DFT results

Within HSE06, V2CuGa (space group Pmmm) is found to have a lowest optical-branch frequency at the BZ center (negative for an imaginary mode) of 140.8 1/cm.
Within MACE-MPA-0 (machine-learned potential), Hf4CoSi (space group I422) is found to have a bulk elastic modulus of 144 GPa.
Within GGA-PBEsol, Ag2Zn2TeO6 (space group C2/m) (remark: doubtful) is found to have a static dielectric constant ε0 of 8.8.
orthorhombic PbAg2SiS2Se2 (space group Fmm2) was studied in DD-RSH-CAM+SOC, where its theoretical band-gap energy equals 1.97 eV.
HfZrNb2Si2 (space group I4mm) was studied in vdW-DF-cx, where its D(E) averaged from about 0.2 eV below to about 0.2 eV above EF equals 0.484 states/eV per atom.
Within r²SCAN, tetragonal NiBaPF (space group P4/nmm) (+1.6% biaxial strain in the (001) plane, other dimensions held) is found to have a theoretical band-gap energy of 0.00 eV.
Within HSE06, tetragonal BiAgOSe (space group P4/nmm) (+3% biaxial strain in the (110) plane) is found to have an a-axis lattice constant of 4.020 angstrom, a lattice parameter c of 9.797 angstrom, a D_calc of 8.648 g/cm³, a mean NN distance of 2.571 angstrom, a shortest center-to-vertex distance in the Bi coordination polyhedron of 2.353 angstrom and a distance from bismuth to the furthest atom in its first coordination sphere of 2.353 angstrom.
Within PET-OMat-S (machine-learned potential), BaCdSn2Se4 (space group C2/m) (on the lattice of PbCdSn2Se4) (remark: without LO-TO splitting) is found to have a maximum zone-center phonon frequency (no LO-TO splitting) of 162 1/cm.
Within GGA-PBEsol, tetragonal NiZnMg2 (space group P4/mmm) is found to have a theoretical band-gap energy of 0.00 eV.
trigonal SnTaZrS6 (space group P3m1) (at 2 GPa) was studied in r2SCAN+D3(BJ), where its lowest optical-branch frequency at the BZ center (negative for an imaginary mode) equals 30.23 1/cm.
Within LDA, hexagonal Ir3Rh3V2 (space group P-6m2) (remark: doubtful: it includes the strain energy of another functional's geometry) is found to have a formation energy from the elements of -0.47 eV atom⁻¹.
trigonal In2Au2Sb (space group P-3m1) was studied in r²SCAN, where its lowest optical-branch frequency at the BZ center (negative for an imaginary mode) equals 47.81 1/cm.